| Compound | Space group | Case | Method | Remark | Result |
|---|---|---|---|---|---|
| α-cristobalite SiO$_2$(101) with a single-silanol density of 4.9 nm⁻² | - | reaction O-AlMe(OiPr)* + H2O → O-AlMe(OH)* + iPrOH (co-reactant's ligand exchange; following O-H* + AlMe2(OiPr) → O-AlMe(OiPr)* + CH4; the grafted Al is bonded to one O and one OH of the surface), computational cell spanning 1.63 nm^2 | RPBE//r2SCAN+rVV10 | not checked against measurements; includes a rearrangement of the surface | E$_{ads}$ before reaction (negative = bound) -0.69 eV |
| product complex of the gas-phase protolysis MnCp2 + HBr → MnCpBr + CpH | - | sextet | ωB97X-D3(BJ) | - | Σq_Hirshfeld (atoms of reactant 1) 0.26 e; α minus β electron population on the first reactant's atoms 4.88 |
| interstitial H in amorphous SnO2 | - | 156-atom sample no. 4 | HISS + transition-state theory with r2SCAN prefactors | a learned potential made the glass; the activation energy is too high, to judge by measurements on In-Ga-Zn oxides | effective activation energy of defect diffusion, charge state +1, 100 to 400 °C 1.14 eV; log10 of the pre-exponential factor of the diffusion coefficient in cm²/s, q = +1, from 100 to 400 °C -2.3 |
| diamond cubic Si | - | silicon–bismuth complex (Si$_\text{i}$–Bi$_\text{Si}$), spin state with total moment 1 μB for defect charge 0 and 0 μB for defect charge -1 | DD-r2SCAN | it has rearranged away from the named sites; such values missed their lab check | classical (Franck-Condon) emission energy for radiative electron capture at charge 0 0.21 eV; optical ionization energy (vertical) for electron detrapping from charge -1 0.28 eV; E$_{em}$^vert (h⁺ capture, initial q = -1) 0.87 eV; Franck-Condon photoionization energy for hole release from charge 0 0.94 eV |
| B and Lu co-doped wurtzite AlN (4.17% and 4.17% of cation sites, respectively) | - | stress-free, single Al$_{44}$B$_2$Lu$_2$N$_{48}$ special quasirandom structure, collective polarization reversal through the hexagonal-BN-like intermediate | HSE06 on r2SCAN+rVV10 geometries | not checked against measurements | ΔE$_{sw}$ (switching barrier) 253.0 meV per formula unit |
| polar o-phase (Pca21) ZrO$_2$ (101) film with 8 layers of metal ions and vacuum on both sides | - | polar axis c, Δn(O²⁻) = +1 at the positive face and −1 at the negative face per 37 Å² cell | r2SCAN+rVV10 | not checked against measurements; includes the effect of the field from its faces' net charge; the bare film is only metastable | energy change relative to the bare film per pair of surface charges added (negative = favorable) -0.757 eV |
| non-crystalline GeS$_2$ | - | reaction Ge-S + HBr → Ge-Br + H-S of one molecule with one Ge-S bond, averaged over 3 representative bonds | r2SCAN+rVV10 | barely checked against measurements; a learned potential made the glass; probably about 0.2 eV too low, to judge by coupled cluster on molecules | TS energy (relative to the isolated molecule and bare glass) 0.83 eV; E$_{act}$ with respect to the molecule's most favorable state next to the bond 0.92 eV |
| RhSi | Pnma | W on Rh's site, rich limits set by the pure elements or spontaneous vacancies, ignoring other compounds | optB86b-vdW on r2SCAN geometries | not checked against measurements | solution energy of W under Rh-rich conditions, relative to bulk W 2.36 eV; solution energy of W under Si-rich conditions, relative to bulk W 0.79 eV |
| MgCp2 adsorbed on hydroxylated hexagonal La2O3(0001), with 10.0 OH per nm² | - | non-dissociative adsorption, θ = 0.83 nm⁻² | RPBE-D3//r2SCAN+rVV10 | not checked against measurements; partly dissociated, with a bond stretched by over 18%; one of several forms of this termination; the surface is metastable, as it has a lower form; a bond of the surface opens | E$_{ads}$ (negative for stable adsorption) -1.69 eV |
| aqueous conversion of [Mn(C2H7O7P2)(H2O)4]⁺ (octahedral, sextet, ligand bound by 2 phosphoryl O, protonated at alcohol O and phosphoryl O ×3) to [Mn(C2H7O7P2)(H2O)5]⁺ (octahedral, sextet, ligand bound by 1 phosphoryl O, protonated at alcohol O and phosphoryl O ×3) | - | balanced by liquid water; ligand, in any protonation state: 1-hydroxyethane-1,1-diphosphonate | LC-ωPBE-D3(BJ)/SMD//B3LYP-D4 with no outer waters | not checked against measurements | ΔG⦵ at 25 °C 15.0 kJ/mol |
| Co | P63/mmc | C migration by the interstitial mechanism, ferromagnetic, in the fastest direction, within the (001) plane | PBEsol + harmonic transition-state theory on rescaled RPBE geometries and vibrations | the same calculation in RPBE missed its lab check on diffusivities | log₁₀[D(100 °C)/(m² s⁻¹)] -24.8; log₁₀[D(400 °C)/(m² s⁻¹)] -16.2; log₁₀[D(800 °C)/(m² s⁻¹)] -12.3; effective activation energy of diffusivity, −k$_B$ d(ln D)/d(1/T), at 400 °C 1.42 eV; base-10 logarithm of the Arrhenius prefactor for diffusion in m²/s at 400 °C -5.6 |
| diamond (C) | - | boron–aluminum complex (B$_\text{C}$–Al$_\text{C}$), charge -1, spin 1/2, about C3v symmetry, nucleus: C with 4 C at 1.52 to 1.54 Å, 3.68 Å from the atom with the most spin, mean of 3 alike | r2SCAN on HSE06 geometries | - | spin-up minus spin-down electron count in the atom's Voronoi cell 0.014 electrons |
| amorphous InGaZnO_x (In/Ga/Zn molar ratio 10/1/1) | - | O atom (bonded to 2 In and 2 Zn; 3.33 Å from the defect) at an O vacancy holding one H (charge +1; as H on metal; the missing O was bonded to 4 In; nearest metals In at 2.1 Å, In at 2.1 Å, In at 2.5 Å, In at 2.9 Å and Zn at 3.7 Å) | r²SCAN | such values missed their lab check; a learned potential made the glass | C_Q (e²qQ/h) of ¹⁷O 1.72 MHz; η$_Q$ 0.31 |
| gas-phase ligand exchange Pt(CH3)3Cp + AlCl3 → Pt(CH3)2CpCl + Al(CH3)Cl2 | - | - | ωB97M-V//ωB97X-D3(BJ) | not checked against measurements; a lower saddle may exist | enthalpy of the singlet transition state relative to the separated reactants at 298 K 68.6 kJ/mol |
| LiRh$_3$ | Imm2 | - | LAK | not checked against measurements | resistivity–mean free path product for transport along a, constant-λ approximation 4.62 ×10⁻¹⁶ Ω m²; ρλ along the b axis at constant λ 10.4 ×10⁻¹⁶ Ω m²; ρ₀λ product along c (constant mean free path approximation) 6.66 ×10⁻¹⁶ Ω m²; direction-averaged ρ₀λ product (constant mean free path approximation) 6.49 ×10⁻¹⁶ Ω m² |
| zinc-blende ZnSe | F-43m | Se on Zn's site, net spin 1 μB at charge +1 and 0 μB at charge 0 | DD-r2SCAN | - | generalized coordinate change ΔQ, charge states +1/0 4.11 amu^½ Å; largest atomic displacement between the +1 and 0 charge states 0.34 Å |
| CuCl$_2$ bulk | C2/m | etch reaction CuCl2(s) + 2 H2O(g) → Cu(OH)2(g) + 2 HCl(g) | r2SCAN+rVV10 | a structure isn't fully relaxed | energy of the overall reaction per atom removed 3.57 eV |
| B diffusion into the Al/Ru-terminated RuAl(110) surface | - | 1.3 × 10¹⁴ B atoms/cm², migration from the most favorable site no deeper than 2.15 Å to the most favorable one 2.15–4.3 Å deep | r2SCAN+rVV10 + harmonic transition-state theory on rescaled rev-vdW-DF2 geometries and vibrations | not checked against measurements; the slab may have a lower magnetic state | log₁₀[k(200 °C)/s⁻¹] -2.3; log₁₀[k(300 °C)/s⁻¹] 0.4; log₁₀[k(400 °C)/s⁻¹] 2.3 |
| a-In-Ga-O (cation ratio In:Ga = 1:5) | - | O atom (bonded to 3 Ga; 2.81 Å from the defect) at an O vacancy (charge 0; the missing O was bonded to 2 In and 2 Ga; nearest metals Ga at 1.0 Å, Ga at 2.2 Å, In at 2.2 Å, In at 2.8 Å and Ga at 3.2 Å) | HSE06 on r2SCAN geometries | such values missed their lab check; a learned potential made the glass | C_Q (e²qQ/h) of ¹⁷O 6.87 MHz |
| the aqueous cleavage of the Ge-H bond of Ge(GeH3)(SiH3)2-H (a cluster model of SiGe) by HF | - | 3 further explicit waters, etchant at 1 mol/L, direct path with no adduct | LC-ωPBE-D3(BJ)/SMD//B3LYP-D4 | this method missed its lab check; ωB97M-V's barriers for Ge and SiGe are far above those from measured etch rates | ΔG‡(25 °C, largest rise from reactants or any earlier minimum) 151.8 kJ/mol; base-10 logarithm of the per-bond Eyring rate in s⁻¹ at 25 °C and an etchant concentration of 1 mol L⁻¹ -13.8 |
| cubic In$_2$O$_3$ | - | gallium–carbon complex (Ga$_\text{In}$–C$_\text{O}$), lowest formation energy configuration for each q | HSE | not checked against measurements | change in defect formation energy at -1.5% volumetric strain under hydrostatic deformation, charge state +2, Fermi level at the VBM 175 meV; change in defect formation energy at +1.5% volumetric strain under hydrostatic deformation, charge state +2, Fermi level at the VBM -198 meV; strain-induced change in formation energy of the defect in charge state +2 with the Fermi level at the valence band maximum, most favourable orientation, (001) biaxial strain of -2% -78 meV; strain-induced change in formation energy of the defect in charge state +2 with the Fermi level at the valence band maximum, most favourable orientation, (001) biaxial strain of +2% -405 meV; change in defect formation energy at -1% strain under uniaxial stress along [110] for charge state +2, most favorable orientation, Fermi level at the VBM -50 meV; change in defect formation energy at +1% strain under uniaxial stress along [110] for charge state +2, most favorable orientation, Fermi level at the VBM -99 meV |
| amorphous Si$_{44}$O$_{66}$ (SiOₓ, x = 1.5) | - | reaction Si-Si + HCl → Si-Cl + H-Si of one molecule with one Si-Si bond, for a typical Si–Si bond of 2.33 Å, with 3 O and 1 Si neighbors on the attacked atom and 1 O and 3 Si on the leaving atom, whose other bonds make angles of 104°, 108° and 114° with this bond | r2SCAN+rVV10 | this method missed its lab check on reaction energies; the glass is a bond-switching model | reaction Gibbs energy at 25 °C and 1 bar partial pressure of each gas 0.63 eV; reaction Gibbs energy at 400 °C and 1 bar partial pressure of each gas 1.23 eV; reaction Gibbs energy at 900 °C and 1 bar partial pressure of each gas 2.00 eV |
| gaseous SiF3I | - | name: trifluoroiodosilane | binary-encounter-Bethe (BEB) theory on G0W0 levels//ωB97X-D3(BJ) | not checked against measurements | Maxwellian electron-impact ionization rate coefficient at T$_e$ = 2 eV 1.8e-16 m³/s; Maxwellian electron-impact ionization rate coefficient at T$_e$ = 3 eV 1.6e-15 m³/s; Maxwellian electron-impact ionization rate coefficient at T$_e$ = 5 eV 1.1e-14 m³/s; Maxwellian electron-impact ionization rate coefficient at T$_e$ = 10 eV 6.4e-14 m³/s |
| amorphous Ga-Zn oxide (Ga:Zn = 5:1) | - | O atom (neighbours Ga at 1.84 Å (which has 4 O), Ga at 1.87 Å (4 O), Ga at 1.88 Å (5 O); 1.93 Å from the defect) at an O vacancy (charge +2; the missing O was bonded to 3 Ga; nearest metals Ga at 2.0 Å, Ga at 2.1 Å, Ga at 2.7 Å, Ga at 2.9 Å and Ga at 3.3 Å) | r2SCAN with a full core hole | such values missed their lab check; a learned potential made the glass; includes a lasting rearrangement of the glass | O K-edge NEXAFS onset shift referenced to the same atom without the defect 0.55 eV; E$_{centroid}$(with defect) − E$_{centroid}$(without defect) for the same atom's O K-edge absorption -0.08 eV |
| V_N near the SiO$_2$/Al$_{0.25}$Ga$_{0.75}$N interface on the polar faces of Al$_{0.25}$Ga$_{0.75}$N | - | 3.9 Å into the Al0.25Ga0.75N from interface 1, the metal face, (0001), of Al0.25Ga0.75N against SiO2, total charge +1, reaction: the N vacancy + H2 → 2 H on its cations | r²SCAN | one path at one site in one model; the H2 is bound to the site; an end point may not be fully relaxed; the path dips below its end; not checked against measurements | reaction energy -1.68 eV |
| BAs (F-43m) with Sn on 1.56% of the B sites (5.7×10²⁰ cm⁻³) | - | periodic array of neutral dopants, at the undoped r2SCAN lattice, no spin-orbit coupling | r²SCAN | not checked against measurements | ratio of free-electron concentration to dopant concentration 1 |
| reaction Ru(CH2CHCH2)2(cod)* → Ru(CH2CHCH2)(CH2CCH2)(cod)* + H* on Ru(0001) precovered with 7.5 NH per nm² | - | 1.59 nm² cell, cod: 1,5-cyclooctadiene | optB88-vdW//rev-vdW-DF2 | the same calculation in rev-vdW-DF2 missed its lab check on clean surfaces' barriers; the layer has a lower arrangement that the search missed | activation energy (E$_a$) relative to the adsorbed reactant state 0.92 eV |
| amorphous InGaZnO_x (In/Ga/Zn molar ratio 1/2/1) | - | O atom (bonded to 2 In and 1 Ga; 2.93 Å from the defect) at interstitial H (charge -1; as H on metal; nearest metals Ga at 1.5 Å, Ga at 2.6 Å, Ga at 2.8 Å, Ga at 3.4 Å and Zn at 3.4 Å) | LAK on r2SCAN geometries | such values missed their lab check; a learned potential made the glass; usually not the lowest form at this charge; includes a lasting rearrangement of the glass; the sign means little, as η is near 1 | C_Q (e²qQ/h) of ¹⁷O 3.93 MHz |
| amorphous CaMgSi2O6 | - | reaction Si-O + HF → Si-F + H-O of one molecule with one Si-O bond, at one 1.67 Å bond picked as typical, with the attacked Si bonded to 4 O, and the leaving O to 2 Si and 1 Ca at angles of 88° and 111° to the bond | rev-vdW-DF2 on r2SCAN+rVV10 geometries | barely checked against measurements; a learned potential made the glass; other bonds change too; probably about 0.2 eV too low, to judge by coupled cluster on molecules; the search is unsure in glasses with a metal | TS energy (relative to the isolated molecule and bare glass) 0.56 eV |
| CH$_3$ adsorbed on the Mo(110) surface precovered with 1.7 × 10^14 C$_6$H$_6$/cm² | - | periodic surface cell of 1.75 square nanometres | rev-vdW-DF2 | this method missed its lab check on clean surfaces | adsorption energy (negative values indicate binding) -2.61 eV |
| protolytic ligand substitution of AlH(CH3)2(g) with (CH3)2NNH2(g) that produces Al(CH3N(CH3)NH)(CH3)2(g) and releases H2(g) | - | - | ωB97X-D3(BJ) | - | R_Al–H (reacting bond in reactant 1) 1.59 Å; MBO of the reacting Al–H bond in reactant 1 0.94; Hirshfeld stockholder charge of the first reactant's aluminum atom 0.55 e; bond distance d(H–N) (reactant 2, reacting bond) 1.01 Å; Mayer bond order of the second reactant's reacting hydrogen–nitrogen bond 0.99 |
| the aqueous oxidation of the Ge-Si bond of Ge(OH)F2-SiH3 (a cluster model of SiGe) by H2O2 | - | 3 further explicit waters, etchant at 1 mol/L, multistep oxidation | ωB97M-V/C-PCM//B3LYP-D4 | this method missed its lab check; the change with temperature is unreliable; probably too high, as this functional overestimates saddles with a long O-O bond; ωB97M-V's barriers for Ge and SiGe are far above those from measured etch rates | base-10 logarithm of the per-bond Eyring rate in s⁻¹ at 80 °C and an etchant concentration of 1 mol L⁻¹ -0.2 |